Computed values

- UBe2Ge2 (I4/mmm): PBE density 8.61 g/cm³, energy above competing phases 122 meV/atom, cohesive energy 4.33 eV/atom, states at Fermi level 1.20 per eV per atom
- KNdRu4P4 (No. 123): r2SCAN density 6.35 g/cm³, states at Fermi level 0.327 per eV per atom
- AgTe2Br (C2): r2SCAN+rVV10 density 5.71 g/cm³, energy above competing phases 49 meV/atom, cohesive energy 2.59 eV/atom
- TiSBr (No. 11): r2SCAN density 3.83 g/cm³, energy above competing phases 15 meV/atom, cohesive energy 4.53 eV/atom, states at Fermi level 0.34 per eV per atom
- La4O4Te3I4 (No. 3): r2SCAN+rVV10 density 5.16 g/cm³, energy above competing phases 55 meV/atom, cohesive energy 5.20 eV/atom
- BaHgGe (No. 194): r2SCAN density 7.47 g/cm³, energy above competing phases -14 meV/atom, cohesive energy 2.75 eV/atom, states at Fermi level 0.13 per eV per atom
- LaSeCl (Pnma): r2SCAN+rVV10 density 5.59 g/cm³, energy above competing phases -26 meV/atom, cohesive energy 5.36 eV/atom
- RbCrF6 (R-3): r2SCAN density 3.49 g/cm³, energy above competing phases -66 meV/atom, cohesive energy 3.89 eV/atom
- NpGa2 (No. 141): r2SCAN density 9.55 g/cm³, energy above competing phases 8 meV/atom, cohesive energy 3.89 eV/atom, states at Fermi level 0.57 per eV per atom
- bcc Li: r2SCAN density 0.55 g/cm³, energy above competing phases 0 meV/atom, cohesive energy 1.58 eV/atom, states at Fermi level 0.43 per eV per atom [measured: density = 0.53 g/cm³ (bcc, 298 K), cohesive energy = 1.65 eV per atom (0 K)]
- CsAuBi (Imma): r2SCAN+rVV10 density 8.23 g/cm³, energy above competing phases -26 meV/atom, cohesive energy 2.81 eV/atom, states at Fermi level 0.04 per eV per atom
- KU2Se6 (No. 71): r2SCAN density 6.57 g/cm³, energy above competing phases -11 meV/atom, cohesive energy 4.39 eV/atom, states at Fermi level 0.11 per eV per atom
- Cs2Cd3SnAs4 (Cm): r2SCAN+rVV10 density 5.59 g/cm³, energy above competing phases 7 meV/atom, cohesive energy 2.55 eV/atom, states at Fermi level 0.09 per eV per atom
- Na2TiO3 (No. 15): r2SCAN density 2.96 g/cm³, energy above competing phases -19 meV/atom, cohesive energy 5.22 eV/atom [measured: Na2TiO3 (phase not stated): density = 3.19 g/cm³]
- Cs2NaVO4 (No. 36): PBE density 3.83 g/cm³, energy above competing phases 23 meV/atom, cohesive energy 4.71 eV/atom
- LiOH·3H2O (No. 1): r2SCAN+rVV10 density 1.60 g/cm³, energy above competing phases 40 meV/atom, cohesive energy 3.64 eV/atom
- HoYO2Br2 (No. 85): r2SCAN+rVV10 density 5.69 g/cm³
- CdV2(P2O7)2 (No. 2): r2SCAN+U density 3.73 g/cm³, energy above competing phases -7 meV/atom
- ScTi3O6 (No. 199): r2SCAN+U+rVV10 density 4.23 g/cm³, energy above competing phases 18 meV/atom
- NaSbO3 (No. 204): r2SCAN density 5.59 g/cm³, cohesive energy 4.15 eV/atom [measured: NaSbO3 (brizziite, R-3): density = 4.82 g/cm³ (specific gravity)]
- LiCrO2 (No. 227): PBE+U density 4.19 g/cm³
- RbTlF4 (No. 141): PBE density 6.01 g/cm³, energy above competing phases 131 meV/atom, cohesive energy 3.29 eV/atom [measured: RbTlF4 (Pca21): density = 5.77 g/cm³ (measured density)]
- SmMg3Rh4 (No. 123): r2SCAN density 8.09 g/cm³, energy above competing phases 52 meV/atom, states at Fermi level 0.43 per eV per atom
- Ba2LaTaO6 (No. 87): r2SCAN density 7.09 g/cm³, energy above competing phases -31 meV/atom, cohesive energy 6.66 eV/atom